DFT results

[HISS] Pb3SnS4 in R-3m, -1.2% biaxial strain in the (0001) plane: calculated E_gap = 0.43 eV
[evGW@r2SCAN] InAl5N4As2 in R3, +2.4% biaxial strain in the (0001) plane: calculated E_gap = 2.27 eV
[HSE] TiNiSi in P63mc: calculated E_gap = 0.00 eV
[HISS] Cd4SnSiO8 in P2/m: calculated E_gap = 3.40 eV
[HSEsol+SOC] SrCu2Sn2 in C2/m: calculated E_gap = 0.00 eV
[GGA-PBEsol] La4O4TeS in Cmmm: calculated E_gap = 2.34 eV
[HSE] TaZr2W3C3 in P3m1: calculated E_gap = 0.00 eV
[sX-LDA] ordered Sn0.5Ge0.5S2 in I-4, +3% biaxial strain in the (100) plane: calculated E_gap = 2.73 eV
[PBE0+SOC] zircon LuVO4, at 6 GPa: calculated E_gap = 5.29 eV [experiment: LuVO4 (I41/amd) at ambient pressure: band gap = 3.8 eV (single crystal)]
[ωB97X] Sr2SeF2 in I4/mmm, on the lattice of Ba2SeF2: calculated E_gap = 6.98 eV
[HSE06+D3(BJ)] InSb3Se2Te4 in R3m, on the lattice of BiSb3Se2Te4: calculated E_gap = 0.53 eV
[BEEF-vdW] Cu3SbTe4 in I-42m: calculated E_gap = 0.00 eV